- clean Ru(0001), surface Ru atom (bonded to H and 9 Ru; level with the adsorbate-free surface's top heavy atom; one of 2 alike) beside reacted BuSH (split into C4H9S (on Ru) and H (on Ru)), θ = 0.99 nm⁻²: r2SCAN ΔSCF on r2SCAN+rVV10 geometries (remark: its lab check passed, but had no case like this; other products may be lower) Fermi-referenced Ru 3d5/2 XPS binding energy calibrated to a single measured peak 279.66 eV, ruthenium 3d5/2 core-electron binding energy shift (ΔCEBE) from the same level in the substrate -0.33 eV, initial-state component of the Ru 3d5/2 binding energy shift with respect to the substrate line -0.26 eV, final-state relaxation term in BE(Ru 3d5/2) − BE(substrate Ru 3d5/2) -0.07 eV